Calculated properties

RbIn₂PuI₆ (space group R3) was studied in r²SCAN+rVV10 shifted to the HSE06 gap, where its zero-frequency electronic refractive index equals 2.06, its high-frequency dielectric constant ε_∞ equals 4.25, its optical constant n at 589 nm equals 2.26, its Δn(λ → ∞) equals 0.038, its birefringence at 589 nm equals 0.170 and its direct absorption edge (α = 1 μm⁻¹) equals 2.09 eV.